Task: estimate the PET-MAD-S 1.6+D3(BJ) (machine-learned potential) result for C3BrN [P2_1/m] (at 4 GPa).
Answer: average volume per atom 15.0 A^3/atom